Within HSE06, monoclinic Na2Ti9O19 (C2/m, no. 12) is found to have a calculated lowest direct bandgap of 4.20 eV and a calculated band gap with SOC of 3.84 eV.
K3P11 (Pbcn) was studied in HSE06, where its calculated lowest direct bandgap equals 2.64 eV and its calculated band gap with SOC equals 2.59 eV.